Simulation summary

| Compound | Method | Ideal work of separation (W_sep) [J/m²] | Minimum atom–atom distance between film and substrate [Å] | Interfacial dipole [eV] |
|---|---|---|---|---|
| film of I-42d AgInSe2(101) on R-3m Sb2Te3(0001) | r2SCAN+rVV10 | 0.251 | 2.99 | 0.297 |